compound & space group & case & method & remark & result \\
\hline
beta-Si$_3$N$_4$ & - & Tc at the Si position, charge 0, spin 1/2, about Cs symmetry, nucleus: Tc with 4 N at 1.87 to 2.02 Å, part of the defect and with the most spin & HSE06 & not checked against measurements & C$_Q$(⁹⁹Tc) 34.6 MHz; η$_Q$ 0.04 \\
Ni thermal ALD on the Ni(111) surface with alternating Ni(dmap)2 and H$_2$O pulses, Ni(dmap)2 first & - & doses: 10 Pa for 2 s then 100 Pa for 10 s, with 5 s purges, dmap: 1-dimethylamino-2-propoxide & a mean-field microkinetic model on rev-vdW-DF2 (worse than guessing on published processes) & this model missed its lab check; may miss an oxide, with no Hubbard U; the model has no sink for the precursor's carbon, so any that stays limits growth; no growth of Ni, with solid C favoured; that may be false, as this functional puts deposition too far uphill & net Ni loading per cycle at T = 100 °C 0.00 atoms/nm² \\
atomic Cl adsorbed on Si-terminated CoSi2(111) precovered with 4.0 (Cp) per nm² & - & 1.49 nm² cell & r2SCAN+rVV10//rev-vdW-DF2 & the same calculation in rev-vdW-DF2 missed its lab check on clean surfaces; the surface itself rearranges; the layer rearranges into a lower form than its reference; the clean surface's cell may differ in width & adsorption energy penalty vs. the clean surface (positive = weaker binding) -0.10 eV \\
hydroxylated wurtzite ZnO(10-10) with 3.0 terminal OH, 3.0 bridging OH and 3.0 H$_2$O per nm² & - & N atom (in C9H24HfN3; bonded to 2 C and Hf; one of 3 alike) of the adsorbed product of the step O-H* + Hf(NEtMe)4 → O-Hf(NEtMe)3* + HNEtMe, coverage = 0.75/nm2 & r2SCAN ΔSCF on r2SCAN+rVV10 geometries & not checked against measurements; the product may have lower forms & change in N 1s binding energy from its value for N bonded to 2 C and one Hf in tetrakis(ethylmethylamido)hafnium(IV) vapour -0.98 eV; N 1s initial-state shift vs. N bonded to 2 C and Hf in TEMAHf vapor -0.17 eV; final-state term ΔE$_{final}$ of the N 1s binding-energy shift from N with 2 C and one Hf as nearest neighbours in Hf(NEtMe)4 vapour -0.81 eV \\
O3 adsorbed on bare Au(111) & - & coverage 0.86 per nm², intact & rev-vdW-DF2 & the real surface's reconstruction is left out & shortest interfacial O-Au bond, adsorbate O to substrate Au 2.23 Å \\
the reaction RuH* → Ru* + H* on Al/Ru-terminated RuAl(110) & - & - & harmonic transition-state theory on RPBE//rev-vdW-DF2 & - & log₁₀ of the forward rate constant k$_f$ (s⁻¹) at 200 °C 11.8; log₁₀ of the forward rate constant k$_f$ (s⁻¹) at 300 °C 12.0; log₁₀ of the forward rate constant k$_f$ (s⁻¹) at 400 °C 12.2; log10(k$_{rev}$/s⁻¹) at 300 °C, per site at unit coverages 9.6 \\
monoclinic P21/c HfO$_2$ co-doped with Y (6.25%) and W (3.12%) on the cation sublattice & - & zero stress, one Hf$_{29}$Y$_2$WO$_{64}$ special quasirandom structure (SQS) & PBEsol & - & ε$_r$^S (static, mean) 18.9; smallest principal component of the clamped static dielectric tensor 15.3; second-largest principal static permittivity at constant strain 19.6; greatest principal value of the static relative permittivity tensor at zero strain change 21.8 \\
(100)-oriented Si$_{0.5}$Ge$_{0.5}$ with a bare surface (tilted dimers, p(2×2) superstructure) & - & surface Si atom (bonded to 2 Si and Ge, and to C of the adsorbate; 0.4 Å below the adsorbate-free surface's top heavy atom) beside reacted Pt(MeCp)Me3 (split into C8H13Pt (on Ge and Si) and CH3 (on Si)), coverage = 0.82/nm2 & HSE06 ΔSCF on r2SCAN+rVV10 geometries & its lab check passed, but had no case like this; one random arrangement of the alloy; other products may be lower & E$_B$(Si 2p3/2) (adsorbate-free surface E$_{vac}$ = 0, calibrated to one experimental line) 104.09 eV; silicon 2p3/2 core-electron binding energy shift (ΔCEBE) from the same level in the substrate -0.14 eV \\
the gas-phase dissociative electron attachment e⁻ + LaCl3(NMe3) → LaCl2(NMe3) + Cl⁻ & - & - & ωB97M-V//ωB97X-D3(BJ) & not checked against measurements & E$_{th}$ (thermochemical, 0 K) 2.17 eV \\
Si-I & - & In–Ga complex (In$_{\mathrm{Si}}$–Ga$_{\mathrm{Si}}$), spin-polarized, total moment 1 μB at charge state -1 and 0 μB at charge state -2 & DD-r2SCAN & the pair isn't bound at some charges & mass-weighted displacement ΔQ between charge states -1 and -2 1.59 amu^½ Å; max. atomic displacement, -1/-2 0.09 Å \\
Mg-substituted Pbca HfO$_2$ (antipolar orthorhombic), Mg/(all cations) = 6.25%, compensating O vacancy site fraction = 3.12% & - & epitaxially strained to the (111) plane of the polar phase at +2% biaxial strain, in its own lowest-energy orientation, single Hf$_{30}$Mg$_2$O$_{62}$ SQS & PBEsol & not checked against measurements & min(a$_{pc}$, b$_{pc}$, c$_{pc}$) 5.066 Å; intermediate pseudocubic lattice parameter 5.082 Å; maximum pseudocubic lattice parameter 5.247 Å \\
reaction Si2H6* → 2 SiH3* on Ni/Si-terminated NiSi(111) precovered with 6.9 Cl per nm² & - & cell cross-section 1.16 nm^2 & rev-vdW-DF2 & this method missed its lab check on clean surfaces' barriers; the surface itself rearranges; the layer rearranges into a higher form than its reference, and a lower one may exist; only an estimate, as no saddle converged; it binds differently on the clean surface & transition-state energy relative to that on the clean surface, both referenced to the gas phase 0.71 eV \\
V_O + H near the interface of a-HfO$_2$ on a-Al$_2$O$_3$ & - & 5.0 Å into the a-Al$_2$O$_3$ from interface 1 & r2SCAN & one site in one model; a metastable level in HSE06; the glass itself may hold the carrier; the same calculation in HSE06 missed its lab check & (+1/0) charge transition level above the VBM of amorphous HfO$_2$ 3.90 eV; (0/-1) charge transition level above the VBM of amorphous HfO$_2$ 3.80 eV \\
amorphous 4:2:3 indium-gallium-zinc oxide & - & O atom (neighbours Ga at 1.92 Å (which has 4 O), In at 2.03 Å (4 O), In at 2.11 Å (5 O), Zn at 2.38 Å (5 O)), quenched sample no. 6, free of defects, convolved with a 1 eV broadening function, energies calibrated on the observed peak of ZnO & r2SCAN with a full core hole & not checked against measurements; a learned potential made the glass & O K-edge absorption intensity at the top of peak 1 of 2 (as a cross section) 0.73 Mb; oxygen K-edge photoabsorption cross section at peak 2 of 2 0.94 Mb \\
originally bare ZrN(100) in which 7.2 N per nm² were replaced by 2 O apiece & - & reaction N(surface) + O2(g) → 2 O(surface) + 1/2 N2(g), 0.84 nm^2 surface supercell & RPBE//r2SCAN+rVV10 & not checked against measurements; a rebuilt layer, which a real surface needn't reach & mean differential reaction energy over the range from zero to this coverage -6.42 eV \\
W(110) (clean) & - & band of the skeletal bend at C bonded to two C, N and two W (mixed with the skeletal bend at W bonded to N and 10 W; the 2nd highest in wavenumber of 3 such; one mode per cell) at the reacting site after the step aniline → NHPh* + H* (aniline dissociates at a bond to H), supercell cross-section 1.1 nm² & r2SCAN+rVV10 & not checked against measurements; the product may have lower forms & surface-normal component of the infrared intensity per cell 0.0 km/mol \\
alpha-Al$_2$O$_3$ & R-3c & Ga–C complex (Ga$_{\mathrm{Al}}$–C$_{\mathrm{Al}}$), charge +2, spin 1/2, about C1 symmetry, nucleus: C with 3 O at 1.28 to 1.30 Å, part of the defect, 2.87 Å from the atom with the most spin & HSE06 & - & smallest-magnitude principal value of the ¹³C hyperfine tensor -0.84 MHz; ¹³C hyperfine principal value A$_2$ (intermediate in magnitude) -0.89 MHz; principal ¹³C hyperfine coupling constant of largest magnitude 1.49 MHz; part of the ¹³C hyperfine constant a$_{iso}$ due to core-electron spin polarization -0.08 MHz \\
gas-phase dissociation YH(OiPr)2⁻ → Y(OiPr)2⁻ + H & - & - & ωB97M-V//ωB97X-D3(BJ) & not checked against measurements & E$_{diss}$ at 0 K 2.67 eV \\
cyclo[CH$_2$CH$_2$CHCHCH$_2$CHCHCH](ads) + O(ads) → cyclo[CCH$_2$CH$_2$CHCHCHCH$_2$CH](ads) + OH(ads) on Ir(100) & - & - & rev-vdW-DF2 & this method missed its lab check & activation energy relative to the separately adsorbed reactants 0.65 eV \\
ordered Hf$_{0.5}$Zr$_{0.5}$O$_2$ & Pc & Y–Mg complex (Y$_{\mathrm{Hf}}$–Mg$_{\mathrm{Hf}}$), polar orthorhombic phase, alternating Hf/Zr (001) layers, charge state 0, S = 1/2, approximately C1 symmetry & PBEsol on HSE06 geometries & a lower, rearranged state exists & net spin magnetization summed over all Hf sites 0.00 electrons; net spin magnetization summed over all Mg sites 0.00 electrons; net spin magnetization summed over all O sites 1.02 electrons; net spin magnetization summed over all Y sites 0.00 electrons; net spin magnetization summed over all Zr sites -0.02 electrons \\
TiSi$_2$ & Cmcm & Sc diffusing by the vacancy mechanism, Ti-site substitution plus Ti vacancy, a < c < b cell convention & r2SCAN & this method missed its lab check; an upper bound & Q at fixed vacancy concentration 5.24 eV \\
aqueous [MoO(C$_3$H$_2$O$_4$)(OH)(H$_2$O)$_2$] complex & - & distorted octahedral, doublet, ligand bound by 2 carboxyl O; ligand, in any protonation state: malonate & ωB97M-V/SMD//B3LYP-D4 with no outer waters & - & intrinsic atomic orbital (IAO) charge of the Mo atom 1.81 e; total IAO charge on the malonate ligand -1.21 e; IAO fragment charge of the hydroxido ligand -0.43 e; net charge on the oxo O atom from IAO population analysis -0.50 e; mean IAO fragment charge per aquo ligand 0.17 e; IAO charge on the most positive H 0.453 e \\
bare Mo(110) & - & band of the antisymmetric C-H stretch of CH3 bonded to Al (2 modes per cell) at the reacting site after the step AlMe2(OiPr) → AlMe(OiPr)* + Me*, 1.1 nm² cell & PBEsol & not checked against measurements; the product may have lower forms & surface-normal component of the infrared intensity per cell 0.8 km/mol \\
Ge(100)-(2×1) with every dimer capped by one OH and one H, the OH groups aligned on one side of the row & - & Cl atom (in AlCl2; bonded to Al; one of 2 alike) of the adsorbed product of the step O-H* + AlCl3 → O-AlCl2* + HCl, coverage = 0.78/nm2 & HSE06 ΔSCF on r2SCAN+rVV10 geometries & not checked against measurements; the product may have lower forms & E$_B$(Cl 2p3/2) − E$_B$(Cl 2p3/2, Cl bonded to Al in AlCl$_3$ gas) -2.77 eV \\